Calculated properties

Q: What does r2SCAN meta-GGA give for a Ga atom (with a share of the trapped electrons; neighbours O at 1.82, 1.88 and 1.94 Å; nearest metal Zn at 2.45 Å; 1.28 Å from the defect) at an O vacancy (charge 0; the missing O was bonded to 1 In, 1 Ga and 2 Zn; nearest metals Ga at 1.3 Å, Zn at 1.8 Å, Zn at 1.9 Å, In at 2.4 Å and In at 3.3 Å) in amorphous In-Ga-Zn oxide (In:Ga:Zn = 2:3:1) (remark: not checked against measurements; a learned potential made the glass; with the core hole its sign may differ)?
A: The Ga 1s binding energy shift in the initial-state approximation, relative to the Ga mean in the pristine film is 0.19 eV and the initial-state gallium 1s core-electron binding energy minus that of the same atom without the defect is -0.04 eV.